Relaxed structures from a DFT study of Cd on Al's site at the Sb core of the 30° Shockley partial in AlSb (F-43m)

They can include metastable forms and reference structures, such as a clean host or a free molecule. Learned potentials proposed many of the starting structures, and made any amorphous part.

The defect in the dipole's cell (Al287CdSb288, charge -3), relaxed in r2SCAN:
576
Lattice="23.3494 -21.4254 1.0394 22.1577 21.4254 -0.9375 0 0 17.4789" pbc="T T T"
Sb 13.608 10.236 -0.402
Al 16.147 11.122 -0.264
Al 31.3 11.158 -0.325
Sb 18.729 6.678 -0.217
Sb 26.313 6.675 -0.179
Al 21.255 7.561 -0.179
Al 28.828 7.564 -0.236
Sb 21.229 10.235 -0.191
Sb 28.796 10.233 -0.239
Al 23.753 11.124 -0.183
Sb 16.177 13.806 -0.234
Al 18.716 14.693 -0.154
Al 26.276 14.69 -0.173
Al 26.386 4.003 -0.12
Sb 23.755 13.794 -0.142
Sb 18.779 17.369 -0.06
Sb 26.302 17.353 -0.089
Al 24.024 0.438 0.035
Al 21.317 18.278 -0.03
Al 14.135 -3.165 0.27
Al 29.265 -3.116 0.252
Sb 31.91 -7.559 0.421
Sb 34.462 -3.907 0.415
Al 11.699 -6.873 0.485
Al 34.442 -6.613 0.522
Sb 11.715 -4.257 0.489
Sb 9.14 -7.619 0.652
Al 6.654 -3.153 0.757
Al 37.024 -3.064 0.911
Sb 6.696 -0.509 0.928
Al 4.28 0.449 1.042
Sb 44.84 -0.466 1.181
Al 42.362 0.449 1.241
Sb 4.635 3.118 1.344
Sb 37.19 -0.404 1.37
Al 7.223 3.983 1.464
Sb 7.24 6.68 1.503
Al 37.578 4.081 1.625
Sb 37.622 6.741 1.67
Al 9.795 7.534 1.699
Sb 12.438 3.039 1.83
Sb 35.069 3.261 1.812
Al 32.587 7.625 1.805
Sb 32.573 10.279 1.831
Al 12.342 11.169 1.756
Sb 10.473 -0.69 1.928
Al 14.952 3.983 1.943
Sb 14.911 6.671 1.864
Sb 30.094 6.682 1.94
Sb 17.429 10.242 1.933
Al 30.156 4.008 2.005
Sb 22.53 6.676 2.014
Al 17.441 7.561 1.954
Al 25.05 7.566 2.006
Sb 25.02 10.237 1.997
Al 19.961 11.128 1.992
Al 27.54 11.134 1.955
Sb 19.977 13.805 2.033
Sb 27.538 13.8 1.993
Sb 32.738 -0.45 2.118
Sb 20.081 3.115 2.06
Sb 27.652 3.11 2.07
Al 22.597 4.002 2.076
Al 22.507 14.7 2.053
Sb 22.556 17.375 2.145
Al 25.085 18.286 2.122
Sb 17.777 -0.455 2.242
Sb 25.303 -0.456 2.226
Al 12.85 0.382 2.18
Al 20.263 0.445 2.22
Al 27.811 0.438 2.184
Sb 20.39 -18.297 2.402
Al 22.916 -17.394 2.372
Sb 22.992 -14.715 2.448
Sb 22.931 -4.015 2.377
Al 17.883 -3.127 2.383
Al 25.449 -3.127 2.381
Al 17.976 -13.804 2.511
Al 25.524 -13.826 2.465
Sb 17.979 -11.135 2.538
Sb 25.547 -11.146 2.487
Al 28.081 -10.261 2.54
Al 20.496 -10.248 2.488
Sb 20.473 -7.575 2.469
Sb 28.071 -7.581 2.502
Al 15.431 -6.707 2.53
Al 22.991 -6.689 2.451
Sb 15.391 -4.038 2.463
Sb 30.562 -4.009 2.479
Al 33.088 -3.075 2.531
Al 30.605 -6.688 2.581
Al 10.444 -3.262 2.614
Al 35.052 0.722 2.619
Sb 33.167 -11.186 2.686
Al 12.952 -10.313 2.661
Sb 12.949 -7.67 2.676
Sb 35.714 -7.556 2.738
Al 7.89 -6.697 2.854
Sb 7.898 -4.041 2.925
Al 38.263 -6.702 2.98
Sb 38.32 -4.022 3.072
Al 40.884 -3.146 3.176
Sb 3.042 -0.457 3.228
Cd 8.163 0.417 3.183
Al 0.566 0.451 3.294
Sb 41.135 -0.477 3.415
Al 38.643 0.396 3.515
Sb 8.54 3.159 3.647
Sb 38.799 3.097 3.757
Sb 11.099 6.64 3.912
Al 36.366 7.631 3.873
Al 11.093 3.933 3.953
Al 33.868 4.189 4.008
Sb 33.83 6.827 4
Al 13.619 7.569 4.024
Sb 13.621 10.264 3.968
Al 31.312 11.155 4.035
Al 28.832 7.577 4.13
Sb 28.801 10.245 4.129
Al 16.157 11.144 4.108
Sb 16.178 13.828 4.141
Sb 16.266 3.111 4.167
Sb 31.426 3.113 4.177
Al 18.786 4.002 4.225
Al 26.381 4.002 4.248
Sb 18.728 6.679 4.155
Sb 26.319 6.676 4.19
Al 21.254 7.562 4.192
Sb 21.232 10.237 4.179
Al 23.757 11.13 4.186
Sb 23.765 13.802 4.226
Al 18.719 14.704 4.223
Al 26.287 14.704 4.192
Al 31.521 0.417 4.329
Sb 23.871 3.111 4.273
Sb 18.776 17.379 4.325
Sb 26.331 17.37 4.275
Al 21.317 18.284 4.349
Sb 29.023 -0.457 4.41
Sb 21.519 -0.45 4.423
Al 16.478 0.44 4.395
Al 24.024 0.439 4.399
Sb 24.164 -18.294 4.546
Al 21.65 -3.122 4.549
Sb 14.003 -0.468 4.459
Al 19.143 -17.402 4.605
Al 26.717 -17.403 4.566
Sb 26.787 -14.718 4.647
Al 21.737 -13.826 4.642
Sb 24.262 -7.582 4.644
Sb 19.141 -4.011 4.583
Sb 26.732 -4.021 4.588
Al 14.105 -3.14 4.633
Al 29.256 -3.12 4.63
Sb 19.216 -14.722 4.678
Al 29.335 -13.842 4.725
Sb 21.755 -11.147 4.669
Sb 29.361 -11.15 4.735
Al 24.28 -10.259 4.669
Al 16.717 -10.242 4.731
Sb 16.69 -7.575 4.719
Al 19.201 -6.683 4.652
Al 26.789 -6.695 4.673
Sb 14.208 -11.138 4.847
Al 31.902 -10.26 4.848
Sb 31.915 -7.561 4.789
Al 11.671 -6.747 4.844
Sb 11.642 -4.102 4.836
Sb 34.479 -3.908 4.78
Al 34.449 -6.615 4.889
Sb 9.148 -7.613 5.006
Al 6.683 -3.105 5.168
Al 35.108 0.722 5.234
Al 37.061 -3.101 5.262
Sb 6.723 -0.461 5.411
Al 4.293 0.452 5.438
Sb 44.824 -0.459 5.581
Al 42.327 0.444 5.65
Sb 37.414 -0.475 5.723
Sb 4.636 3.127 5.7
Al 7.222 4.001 5.791
Sb 7.243 6.691 5.889
Al 37.604 4.082 5.958
Sb 37.632 6.742 6.026
Sb 35.113 3.237 6.135
Al 9.8 7.54 6.063
Al 12.343 11.171 6.129
Sb 10.268 -0.605 6.228
Sb 12.43 3.054 6.197
Sb 14.91 6.675 6.234
Al 32.582 7.649 6.21
Sb 32.568 10.305 6.218
Al 14.942 3.986 6.319
Al 30.148 4.019 6.342
Sb 30.091 6.695 6.31
Al 17.44 7.562 6.326
Sb 17.432 10.243 6.301
Al 27.539 11.133 6.325
Sb 20.075 3.115 6.432
Sb 27.645 3.114 6.438
Al 22.594 4 6.448
Sb 22.529 6.674 6.384
Al 25.049 7.564 6.374
Sb 25.02 10.236 6.367
Al 19.965 11.128 6.362
Sb 19.987 13.804 6.401
Sb 27.536 13.799 6.361
Al 22.517 14.702 6.421
Sb 32.956 -0.391 6.472
Sb 22.574 17.375 6.512
Al 25.105 18.29 6.484
Sb 25.276 -0.459 6.604
Sb 17.719 -0.445 6.62
Al 12.643 0.383 6.607
Al 20.224 0.443 6.589
Al 27.771 0.441 6.578
Al 22.913 -17.397 6.741
Sb 22.925 -4.017 6.746
Sb 20.384 -18.3 6.776
Sb 22.993 -14.718 6.818
Al 25.527 -13.827 6.833
Sb 20.471 -7.575 6.836
Al 22.989 -6.689 6.82
Sb 15.356 -4.014 6.837
Sb 30.589 -3.989 6.843
Al 17.856 -3.117 6.756
Al 25.443 -3.129 6.752
Al 17.982 -13.8 6.875
Sb 17.982 -11.131 6.904
Sb 25.553 -11.145 6.856
Al 28.086 -10.254 6.906
Al 20.498 -10.247 6.856
Sb 28.083 -7.572 6.87
Al 15.412 -6.682 6.904
Al 30.619 -6.674 6.948
Al 33.12 -3.041 6.889
Al 12.93 -10.241 7.037
Al 10.385 -3.102 7.011
Sb 33.168 -11.182 7.058
Sb 12.904 -7.577 7.051
Sb 35.711 -7.553 7.113
Al 7.894 -6.726 7.216
Sb 7.912 -4.081 7.29
Al 38.258 -6.697 7.363
Sb 38.303 -4.015 7.471
Al 8.191 0.391 7.51
Al 40.865 -3.135 7.558
Sb 3.064 -0.454 7.619
Al 0.592 0.456 7.675
Sb 41.045 -0.457 7.827
Al 38.544 0.474 7.966
Sb 8.485 3.063 7.984
Sb 38.783 3.147 8.138
Al 36.366 7.617 8.226
Al 11.061 3.897 8.311
Al 33.865 4.064 8.348
Sb 11.07 6.611 8.282
Sb 13.612 10.245 8.339
Sb 33.854 6.733 8.353
Al 13.602 7.544 8.394
Al 31.307 11.179 8.414
Sb 16.255 3.11 8.54
Sb 31.389 3.138 8.533
Sb 18.725 6.677 8.526
Al 28.83 7.576 8.503
Sb 28.801 10.248 8.501
Al 16.151 11.127 8.476
Sb 16.181 13.811 8.507
Al 31.603 0.476 8.614
Sb 23.873 3.111 8.644
Al 18.779 3.998 8.598
Al 26.385 4.007 8.619
Sb 26.316 6.68 8.561
Al 21.253 7.563 8.563
Sb 21.234 10.24 8.55
Al 23.761 11.134 8.557
Sb 23.774 13.809 8.597
Al 18.722 14.696 8.586
Al 26.299 14.712 8.564
Sb 26.344 17.384 8.649
Sb 29.097 -0.449 8.741
Sb 18.787 17.372 8.682
Al 21.327 18.279 8.711
Sb 21.505 -0.453 8.782
Al 16.405 0.438 8.786
Al 24.007 0.439 8.77
Sb 24.172 -18.289 8.913
Al 26.723 -17.399 8.922
Sb 19.132 -4.015 8.944
Al 21.642 -3.125 8.915
Sb 13.903 -0.459 8.851
Al 19.145 -17.395 8.98
Sb 19.216 -14.716 9.047
Sb 26.789 -14.715 9.018
Al 21.738 -13.825 9.011
Sb 21.759 -11.147 9.036
Al 24.284 -10.257 9.037
Sb 24.268 -7.58 9.01
Al 19.196 -6.686 9.016
Al 26.795 -6.692 9.039
Sb 26.742 -4.015 8.952
Al 14.075 -3.123 9.02
Al 29.268 -3.116 8.991
Al 29.33 -13.823 9.093
Sb 29.359 -11.137 9.107
Al 16.712 -10.247 9.095
Sb 16.684 -7.578 9.078
Sb 14.199 -11.143 9.192
Al 31.902 -10.257 9.218
Sb 31.912 -7.559 9.161
Al 11.634 -6.649 9.242
Sb 11.574 -3.979 9.246
Sb 34.462 -3.908 9.155
Al 34.443 -6.613 9.263
Sb 9.14 -7.594 9.389
Al 6.718 -3.141 9.514
Al 37.022 -3.065 9.652
Sb 6.903 -0.467 9.694
Al 4.408 0.447 9.78
Sb 44.846 -0.466 9.937
Al 42.365 0.449 9.99
Sb 37.182 -0.404 10.108
Sb 4.631 3.127 10.068
Al 7.201 3.995 10.146
Sb 7.244 6.686 10.242
Al 37.578 4.079 10.357
Sb 37.623 6.739 10.393
Al 9.796 7.536 10.435
Sb 35.069 3.263 10.549
Al 32.59 7.631 10.542
Al 12.342 11.166 10.499
Sb 12.398 3.036 10.565
Sb 14.898 6.658 10.607
Sb 32.573 10.287 10.567
Al 14.926 3.966 10.691
Al 30.158 4.012 10.742
Sb 30.097 6.687 10.677
Al 17.431 7.554 10.696
Al 25.048 7.566 10.746
Sb 17.426 10.237 10.674
Sb 25.02 10.238 10.737
Al 19.96 11.127 10.732
Al 27.539 11.135 10.696
Sb 27.538 13.803 10.738
Sb 20.075 3.113 10.8
Sb 27.654 3.112 10.806
Al 22.593 4 10.816
Sb 22.528 6.674 10.754
Sb 19.982 13.806 10.772
Al 22.515 14.704 10.791
Sb 32.735 -0.451 10.856
Al 20.226 0.441 10.947
Al 27.813 0.44 10.916
Sb 22.572 17.379 10.884
Al 25.107 18.291 10.858
Sb 17.727 -0.453 10.967
Sb 25.307 -0.457 10.951
Al 12.584 0.375 11.044
Sb 20.395 -18.297 11.142
Al 22.922 -17.395 11.109
Sb 22.931 -4.016 11.107
Al 17.855 -3.124 11.12
Al 25.449 -3.127 11.115
Sb 22.994 -14.716 11.188
Al 17.977 -13.805 11.244
Al 25.526 -13.828 11.202
Sb 25.549 -11.147 11.227
Al 20.498 -10.249 11.221
Sb 20.474 -7.577 11.197
Sb 28.072 -7.579 11.243
Al 22.992 -6.69 11.185
Sb 15.357 -4.025 11.199
Sb 30.563 -4.01 11.218
Sb 17.981 -11.135 11.267
Al 28.081 -10.258 11.281
Al 15.416 -6.691 11.267
Al 30.605 -6.689 11.322
Al 33.088 -3.075 11.27
Sb 33.166 -11.184 11.428
Al 12.933 -10.253 11.383
Sb 12.908 -7.59 11.39
Al 35.046 0.724 11.357
Sb 35.713 -7.558 11.48
Al 10.398 -3.104 11.53
Al 7.895 -6.719 11.6
Al 38.262 -6.704 11.72
Sb 7.912 -4.066 11.682
Sb 38.318 -4.023 11.812
Al 40.882 -3.147 11.914
Al 8.127 0.435 11.911
Sb 3.11 -0.45 11.953
Al 0.61 0.45 12.028
Sb 41.121 -0.477 12.15
Sb 10.483 -0.586 12.296
Al 38.632 0.398 12.251
Sb 8.453 3.095 12.349
Sb 38.798 3.098 12.492
Al 36.367 7.624 12.589
Al 11.044 3.886 12.682
Al 33.867 4.187 12.744
Sb 11.064 6.603 12.656
Sb 33.829 6.825 12.735
Sb 13.608 10.239 12.71
Al 13.595 7.537 12.766
Al 16.146 11.129 12.847
Al 31.314 11.139 12.778
Sb 16.26 3.094 12.907
Sb 31.425 3.112 12.914
Sb 18.723 6.674 12.895
Sb 26.319 6.674 12.927
Al 21.251 7.561 12.932
Al 28.833 7.572 12.868
Sb 21.231 10.236 12.918
Sb 28.799 10.239 12.868
Al 23.757 11.13 12.926
Sb 16.172 13.816 12.879
Al 26.292 14.706 12.938
Sb 23.874 3.109 13.009
Al 18.78 3.996 12.966
Al 26.383 4.001 12.985
Sb 23.768 13.805 12.967
Al 18.714 14.697 12.959
Sb 26.333 17.378 13.026
Sb 21.535 -0.454 13.129
Sb 29.021 -0.458 13.146
Al 24.035 0.437 13.122
Al 31.518 0.416 13.065
Sb 18.772 17.375 13.06
Al 21.313 18.281 13.081
Sb 14.013 -0.479 13.219
Al 16.495 0.424 13.168
Sb 24.17 -18.294 13.285
Al 19.144 -17.401 13.343
Al 26.72 -17.405 13.301
Sb 19.146 -4.019 13.302
Sb 26.731 -4.02 13.324
Al 21.653 -3.125 13.278
Sb 19.215 -14.721 13.414
Sb 26.787 -14.72 13.387
Al 21.735 -13.826 13.379
Sb 21.753 -11.148 13.405
Al 24.279 -10.259 13.407
Sb 16.696 -7.584 13.438
Sb 24.261 -7.582 13.38
Al 19.205 -6.689 13.38
Al 26.787 -6.694 13.411
Al 14.107 -3.149 13.402
Al 29.255 -3.12 13.367
Al 29.333 -13.841 13.462
Sb 29.36 -11.15 13.476
Sb 14.21 -11.147 13.541
Al 16.72 -10.249 13.459
Sb 31.914 -7.561 13.531
Sb 34.477 -3.909 13.52
Al 31.901 -10.261 13.59
Al 11.677 -6.771 13.63
Al 34.448 -6.616 13.629
Sb 11.644 -4.129 13.643
Sb 9.151 -7.633 13.754
Al 6.698 -3.131 13.892
Al 37.06 -3.101 14.001
Al 35.102 0.723 13.972
Sb 6.817 -0.45 14.057
Al 4.341 0.45 14.18
Sb 44.816 -0.46 14.291
Al 42.32 0.447 14.374
Sb 37.408 -0.473 14.462
Sb 4.62 3.126 14.451
Al 7.193 3.99 14.54
Sb 7.24 6.681 14.621
Al 37.602 4.083 14.692
Sb 37.629 6.742 14.753
Al 9.794 7.53 14.81
Sb 12.388 3.008 14.932
Sb 35.111 3.238 14.873
Al 12.339 11.165 14.869
Sb 14.892 6.641 14.975
Sb 30.089 6.686 15.048
Al 32.581 7.634 14.95
Sb 17.422 10.228 15.04
Sb 32.57 10.286 14.959
Al 14.925 3.946 15.056
Al 30.147 4.013 15.081
Sb 22.531 6.674 15.122
Al 17.426 7.545 15.064
Al 25.05 7.56 15.112
Sb 25.015 10.231 15.106
Al 19.956 11.118 15.1
Al 27.534 11.119 15.065
Sb 19.977 13.796 15.138
Sb 27.525 13.783 15.107
Sb 32.951 -0.39 15.211
Sb 20.086 3.114 15.166
Sb 27.644 3.111 15.177
Al 22.601 4.001 15.185
Al 22.506 14.695 15.159
Sb 22.557 17.369 15.248
Al 25.084 18.284 15.229
Sb 17.821 -0.464 15.328
Sb 25.275 -0.46 15.338
Al 20.297 0.445 15.312
Al 27.77 0.438 15.315
Al 12.646 0.347 15.382
Sb 20.384 -18.298 15.514
Al 22.915 -17.397 15.482
Sb 22.927 -4.017 15.479
Al 17.89 -3.135 15.489
Al 25.443 -3.129 15.489
Sb 22.99 -14.717 15.557
Al 17.98 -13.802 15.611
Al 25.524 -13.829 15.573
Sb 17.981 -11.134 15.638
Sb 25.55 -11.146 15.596
Al 28.084 -10.254 15.646
Al 20.497 -10.248 15.593
Sb 20.471 -7.577 15.569
Sb 28.08 -7.571 15.61
Al 15.44 -6.716 15.637
Al 22.989 -6.69 15.557
Sb 15.398 -4.05 15.566
Sb 30.586 -3.988 15.583
Al 33.118 -3.04 15.628
Al 30.616 -6.673 15.688
Sb 33.164 -11.19 15.8
Al 12.954 -10.326 15.756
Sb 12.96 -7.686 15.76
Sb 35.708 -7.558 15.852
Al 10.409 -3.311 15.886
Al 7.886 -6.762 15.955
Sb 7.881 -4.116 16.04
Al 38.255 -6.7 16.1
Sb 38.301 -4.017 16.208
Al 40.862 -3.135 16.293
Sb 3.034 -0.459 16.318
Al 7.99 0.419 16.313
Al 0.568 0.458 16.38
Sb 10.396 -0.7 16.472
Sb 41.043 -0.456 16.556
Al 38.543 0.478 16.702
Sb 8.46 3.065 16.736
Sb 38.779 3.154 16.877
Sb 11.064 6.591 17.026
Al 36.373 7.592 16.969
Al 11.06 3.871 17.064
Al 33.864 4.058 17.089
Sb 33.855 6.725 17.095
Al 13.596 7.533 17.134
Sb 16.275 3.103 17.272
Sb 31.387 3.135 17.274
Al 18.792 4.002 17.331
Al 31.599 0.473 17.355
Sb 23.876 3.11 17.383
Sb 14.126 -0.49 17.509
Sb 21.53 -0.454 17.528
Sb 29.091 -0.449 17.484
Al 16.573 0.439 17.489
Sb 24.168 -18.291 17.655
Al 19.143 -17.393 17.719
Al 26.721 -17.401 17.687
Sb 19.152 -4.023 17.685
Sb 26.738 -4.014 17.693
Al 21.657 -3.126 17.655
Sb 19.212 -14.714 17.788
Sb 26.785 -14.717 17.758
Al 21.735 -13.823 17.751
Al 29.328 -13.832 17.835
Sb 21.754 -11.144 17.776
Sb 29.357 -11.143 17.843
Al 16.718 -10.262 17.836
Al 24.28 -10.256 17.777
Sb 16.699 -7.594 17.821
Sb 24.264 -7.578 17.75
Al 19.207 -6.693 17.758
Al 26.792 -6.691 17.779
Sb 14.212 -11.177 17.935
Al 31.9 -10.258 17.958
